Computed values

clean Ir(111), surface Ir atom (bonded to 9 Ir, and to W of the adsorbate; level with the adsorbate-free surface's top heavy atom; one of 2 alike) beside reacted W(CO)6 (split into C4O4W (on Ir) and 2 × CO (on Ir)), surface concentration Γ = 0.98 nm⁻² | RPBE ΔSCF on r2SCAN+rVV10 geometries (remark: its lab check passed, but had no case like this; other products may be lower) | Ir 4f7/2 BE (vs. E_F, one-point calibration to experiment): 60.37 eV | Ir 4f7/2 core-level shift with respect to the substrate line: -0.44 eV